Simulation summary

O atom adsorbed on Mo(110) at an O precoverage of 6.8 nm⁻², 1.75 nm² of surface per periodic cell by rev-vdW-DF2 → shortest bond from adsorbate O to surface Mo 2.02 Å
gaseous MoCl3(NEt2)⁻, quartet, anion of: trichloro(diethylamido)molybdenum by ωB97X-D3(BJ) → Hirshfeld charge on the Mo atom 0.46 e, least positive Hirshfeld charge on one Cl atom -0.40 e, most positive Hirshfeld charge on one Cl atom -0.38 e, Hirshfeld charge on the diethylamido ligand -0.29 e, Hirshfeld spin population on the Mo atom 2.52, lowest Hirshfeld spin population on one Cl atom 0.11
NiSi (nickel monosilicide) (Pnma, no. 62), MnP-type cell with c > a > b, balanced biaxial tensile strain in (010), normal direction unconstrained by r2SCAN → strain normal to the plane (at 16% biaxial strain) -20.3 %, strain normal to the plane (at 17% biaxial strain) -20.8 %, strain normal to the plane (at 17.6% biaxial strain) -21.1 %, strain normal to the plane (at 18% biaxial strain) -21.4 %, strain normal to the plane (at 18.5% biaxial strain) -21.6 %, strain normal to the plane (at 19% biaxial strain) -21.7 %
amorphous InGaZnO4 of low density (5.53 g/cm³), In atom (with a share of the trapped electrons; neighbours O at 2.12, 2.13 and 2.13 Å; nearest metal Zn at 2.58 Å; 3.79 Å from the defect) at an O vacancy holding one H (charge -1; as H on metal; the missing O was bonded to 1 Ga and 2 Zn; nearest metals Zn at 1.8 Å, Zn at 2.5 Å, Ga at 2.7 Å, Zn at 3.4 Å and Ga at 3.8 Å) by LAK on r2SCAN geometries (remark: such values missed their lab check, which had only other elements; a learned potential made the glass; metals trap two of the electrons, and in HSE06 such forms are almost never as stable as charge +1) → quadrupole coupling C_Q of ¹¹⁵In -219 MHz, field-gradient asymmetry η 0.13